[ωB97M-V//PBE0-D3(BJ)] gas-phase reaction SnBr4 + HF → SnFBr3 + HBr (remark: not checked against measurements; the barrier from the reactants' complex may be much higher): apparent enthalpy barrier of the single step at 298 K, relative to infinitely separated reactants = 73.2 kJ/mol, Gibbs free energy of activation at 298 K and 1 bar (one step, relative to separated reactants) = 111 kJ/mol, Gibbs free energy of activation at 500 K and 1 bar (one step, relative to separated reactants) = 137 kJ/mol, Gibbs free energy of activation at 700 K and 1 bar (one step, relative to separated reactants) = 164 kJ/mol